Simulation summary

PBE run on GaAl4P5 (Cm) finished: theoretical largest energy gap near the Fermi level = 1.571 eV, theoretical electronic gap between occupied and empty levels = 1.571 eV
r²SCAN+rVV10 run on Sn₂SSe₃ (No. 156), neutral selenium vacancy (V_Se) (site 2 of 3), supercell size: 24 atoms finished: theoretical largest energy gap near the Fermi level = 0.244 eV, theoretical electronic gap between occupied and empty levels = 0.244 eV
r2SCAN run on GeSiO₄ (No. 5), neutral silicon vacancy (V_Si), supercell size: 36 atoms finished: theoretical largest energy gap near the Fermi level = 1.928 eV, theoretical electronic gap between occupied and empty levels = 1.301 eV
LDA run on Cs₂Mg₂Br₃I₃ (No. 187), aluminum at the magnesium position (Al_Mg), site fraction 1/6 finished: theoretical largest energy gap near the Fermi level = 2.119 eV, theoretical electronic gap between occupied and empty levels = 0.231 eV